| Crystal | System | Functional | Remark | Electric quadrupole coupling constant C_Q of the O-17 nucleus [MHz] | Asymmetry parameter of the nuclear quadrupole interaction |
|---|---|---|---|---|---|
| amorphous InGaZnO4 of low density (5.53 g/cm³) | O atom (bonded to 1 In and 3 Zn; 3.60 Å from the defect) at an O vacancy (charge 0; the missing O was bonded to 1 In, 1 Ga and 2 Zn; nearest metals In at 1.9 Å, Zn at 2.0 Å, Zn at 2.2 Å, Ga at 2.3 Å and Zn at 3.6 Å) | DFT-r2SCAN | such values missed their lab check; a learned potential made the glass | 3.25 | 0.25 |